Relaxed structures from a DFT study of the gas-phase protolysis SiH2Cl2 + CH3CH2OH → SiHCl2OCH2CH3 + H2

They can include metastable forms and fragments. Learned potentials proposed many of the starting structures.

A free molecule (2 C, 2 Cl, 6 H, 1 O and 1 Si atoms, singlet), relaxed in ωB97X-D3(BJ):
12
pbc="F F F"
C -1.565 -0.842 0.829
H -1.702 -1.704 0.159
H -1.134 -1.202 1.775
H -2.552 -0.402 1.039
C -0.659 0.191 0.19
H -0.52 1.06 0.855
H -1.087 0.557 -0.759
O 0.619 -0.403 -0.073
Si 1.86 0.347 -0.782
H 2.986 -0.587 -0.864
Cl 2.407 2.003 0.283
Cl 1.346 0.984 -2.653
